DFT results

formula & space group & functional & G-modulus [GPa] & Young's modulus [GPa] & Poisson's ratio ν & theoretical density [g/cm3] & hydrostatic bulk modulus [GPa] & A^U \\
\hline
SrLa$_{2}$Bi$_{9}$ & P4/mmm & r2SCAN+rVV10 & 15.9 & 43.4 & 0.37 & 10 & 54.6 & 1.3 \\